First-principles data

[DD-PBE0 on HSE06 geometries] α-germanium, divacancy (VGe–VGe), at the measured lattice, charge -1, spin 1/2, about Cs symmetry, nucleus: Ge with 3 Ge at 2.47 to 2.49 Å, 4.39 Å from the atom with the most spin (remark: this charge is never the stable one; may be spin-contaminated; the isotropic part lacks core polarization): ⁷³Ge isotropic HF parameter a = 11.1 MHz, ⁷³Ge dipolar hyperfine constant T (A∥ = a_iso + 2T) = 0.77 MHz
[HSE06 hybrid DFT] zincblende Si0.5Ge0.5, vacancy–H complex (v(Si)–H(i)), an ordered alloy, charge 0, spin 1/2, about Cs symmetry, nucleus: Ge with 3 Si at 2.40 to 2.50 Å and 1 H at 2.75 Å, 3.71 Å from the atom with the most spin, mean of 2 alike (remark: rough, as it's sensitive to the k-mesh; the isotropic part lacks core polarization): ⁷³Ge isotropic HF parameter a = -22.5 MHz, ⁷³Ge dipolar hyperfine constant T (A∥ = a_iso + 2T) = -1.34 MHz
[DD-PBE0 on HSE06 geometries] alpha-quartz SiO2 in P3221, C on Si's site next to Ge on Si's site, charge -1, spin 1/2, about C1 symmetry, nucleus: Ge with 4 O at 1.80 to 2.00 Å, part of the defect and with the most spin (remark: this charge is never the stable one; the isotropic part lacks core polarization): ⁷³Ge isotropic HF parameter a = -907 MHz, ⁷³Ge dipolar hyperfine constant T (A∥ = a_iso + 2T) = -13.5 MHz
[DD-PBE0 on HSE06 geometries] α-quartz germania in P3121, B-on-Ge substitution (BGe), charge 0, spin 1/2, about C1 symmetry, nucleus: Ge with 4 O at 1.73 to 1.78 Å, 1.78 Å from the atom with the most spin (remark: the isotropic part lacks core polarization): ⁷³Ge isotropic HF parameter a = 24.4 MHz, ⁷³Ge dipolar hyperfine constant T (A∥ = a_iso + 2T) = 0.54 MHz
[DD-PBE0 on HSE06 geometries] beta-silicon nitride, Ge-on-N substitution (GeN), charge 0, spin 1/2, on the N site with 3 Si at a mean 1.73 Å, about C3h symmetry, nucleus: Ge with 3 Si at 2.14 Å, part of the defect and with the most spin (remark: this charge is never the stable one; the isotropic part lacks core polarization): ⁷³Ge isotropic HF parameter a = -14.1 MHz, ⁷³Ge dipolar hyperfine constant T (A∥ = a_iso + 2T) = -35.2 MHz